DFT results

Compound; Space group; System; Theory; Migration barrier for Li by vacancies along the easiest path, by a learned potential [eV]
FeLiGeO₄; Pnma; ion: Li, by: vacancy, directions: 1; a learned potential (on structures that it relaxed and DFT didn't); 0.14
AlFeLi₂O₄; C222₁; ion: Li, by: vacancy, directions: 1; a learned potential (on structures that it relaxed and DFT didn't); 0.69